Fe5Si3 in P6_3/mcm, No. 193 by DFT-PBE -> lattice constant a 6.700 angstrom, lattice constant c 4.678 angstrom, crystal density 6.639 g cm⁻³, nearest-neighbor distance averaged over all atoms 2.317 angstrom; vs lab value: a = 6.73, c = 4.7 Å (D8_8), density 6.55 g/cm³ (hexagonal)